Simulation summary

[HSE06] zincblende AlAs [F4̄3m, no. 216], C_As-V_As associate, most stable geometry for each charge state (remark: not checked against measurements): change in defect formation energy at -1.5% volumetric strain under hydrostatic deformation, charge state 0 = -303 meV, change in defect formation energy at +1.5% volumetric strain under hydrostatic deformation, charge state 0 = 278 meV, formation energy relative to the unstrained crystal at +2% biaxial strain in the (001) plane, most stable orientation, defect charge 0 = 282 meV, formation energy at +1% strain under [110] uniaxial stress relative to the unstrained crystal, charge state 0, energetically most favourable orientation = 34 meV